DFT results

formula & symmetry & system & functional & result \\
\hline
S7 Se1 Sn2 Ta2 & No. 156 & -0.75% [11-20] uniaxial strain & MVS & D(E) averaged from about 0.4 eV below to about 0.4 eV above EF 0.281 states/eV per atom \\
Al9 Nb1 Ti1 W1 & No. 42 & - & SG4 & D(E) averaged from about 0.4 eV below to about 0.4 eV above EF 0.238 states/eV per atom \\
B4 Hf1 Zr1 & No. 47 & superlattice with 1/1 periodicity & AM05+SOC & D(E) averaged from about 0.4 eV below to about 0.4 eV above EF 0.099 states/eV per atom \\
TaMoC2 & P-6 & - & HISS & D(E) averaged from about 0.4 eV below to about 0.4 eV above EF 0.269 states/eV per atom \\
Ge1 Pd4 & No. 10 & - & GGA-PBEsol & D(E) averaged from about 0.4 eV below to about 0.4 eV above EF 0.518 states/eV per atom \\
YInSc2Te2 & P4mm & - & GGA-PBEsol & D(E) averaged from about 0.4 eV below to about 0.4 eV above EF 0.878 states/eV per atom; highest phonon frequency at q = 0 for the cell used in the calculation 264.0 cm-1 \\
β-MoNi4 & - & - & r²SCAN & D(E) averaged from about 0.4 eV below to about 0.4 eV above EF 1.037 states/eV per atom \\
Cd1 In1 Pd3 Si1 & No. 160 & - & AM05 & D(E) averaged from about 0.4 eV below to about 0.4 eV above EF 0.416 states/eV per atom \\
indium monoantimonide-IV & No. 63 & +2.4% [001] uniaxial strain & HSE & D(E) averaged from about 0.4 eV below to about 0.4 eV above EF 0.322 states/eV per atom \\
Ge2 Mg1 Pd1 Sr1 & No. 22 & - & mBEEF & D(E) averaged from about 0.4 eV below to about 0.4 eV above EF 0.376 states/eV per atom \\
Nb2 Re1 S8 Zr1 & No. 156 & biaxially strained by +1.6% in the (0001) plane & v2-sregTM & D(E) averaged from about 0.4 eV below to about 0.4 eV above EF 0.601 states/eV per atom \\
Se6 Si3 Sn2 & No. 5 & - & HSE & D(E) averaged from about 0.4 eV below to about 0.4 eV above EF 0.165 states/eV per atom \\